Computed values

With RPBE on rescaled rev-vdW-DF2 geometries, we obtain for F in place of one Si atom 3.1 Å below the Si-terminated C54-TiSi2(111) surface (axes a < b < c) (remark: the same calculation in rev-vdW-DF2 missed its lab check on pure metals; the clean surface is partly reconstructed) a formation energy of substitutional F on the Si site relative to HF(g) − 1/2 H2(g) and Si(s) of 1.85 eV and a segregation energy relative to the equivalent site 4.4 Å below the surface (negative if this site is favored) of -0.41 eV. With rev-vdW-DF2, we obtain for the Mo_Cu defect 2.1 Å below the Cu(111) surface (remark: this method missed its lab check on pure metals) a substitution energy of Mo for Cu relative to bulk Mo and bulk Cu of 1.93 eV and a segregation energy relative to the equivalent site 4.1 Å below the surface (negative if this site is favored) of 0.09 eV. Calculations on the Ag_Rh defect 5.2 Å below the Rh(110) surface with BEEF-vdW on rescaled rev-vdW-DF2 geometries (remark: the same calculation in rev-vdW-DF2 missed its lab check on pure metals) yield a substitution energy of Ag for Rh relative to bulk Ag and bulk Rh of 1.09 eV. With BEEF-vdW on rescaled rev-vdW-DF2 geometries, we obtain for iodine replacing one silicon atom in the topmost atomic plane of the nickel/silicon-terminated (111) surface of NiSi (iodine atom shifts off its nominal site on relaxing, crystal axes b < a < c) (remark: the same calculation in rev-vdW-DF2 missed its lab check on pure metals) a formation energy of substitutional I on the Si site relative to HI(g) − 1/2 H2(g) and Si(s) of -0.43 eV and a segregation energy relative to the equivalent site 4.9 Å below the surface (negative if this site is favored) of -3.93 eV. Calculations on one substitutional phosphorus atom on the molybdenum sublattice 0.1 Å beneath the Mo/Si-terminated (110) facet of tetragonal-phase MoSi2 (P does not stay on-site when relaxed) with RPBE on rescaled rev-vdW-DF2 geometries (remark: the same calculation in rev-vdW-DF2 missed its lab check on pure metals; metastable, as the impurity lies lower away from the site) yield a ΔE for host + PH3(g) → host with P in place of one Mo + 3/2 H2(g) + Mo(s) of 1.27 eV and a segregation energy relative to the equivalent site 4.6 Å below the surface (negative if this site is favored) of -3.45 eV. Calculations on the Hf_Ru defect 0.7 Å below the Ru(10-10) surface with r2SCAN+rVV10 on rescaled rev-vdW-DF2 geometries (remark: the same calculation in rev-vdW-DF2 missed its lab check on pure metals) yield a substitution energy of Hf for Ru relative to bulk Hf and bulk Ru of -1.69 eV and a segregation energy relative to the equivalent site 4.6 Å below the surface (negative if this site is favored) of -0.90 eV. Calculations on Cu in place of one Mo atom 0.7 Å below the stepped Mo(321) surface with r2SCAN+rVV10 on rescaled rev-vdW-DF2 geometries (remark: the same calculation in rev-vdW-DF2 missed its lab check on pure metals) yield a substitution energy of Cu for Mo relative to bulk Cu and bulk Mo of 0.33 eV and a segregation energy relative to the equivalent site 4.0 Å below the surface (negative if this site is favored) of -0.85 eV.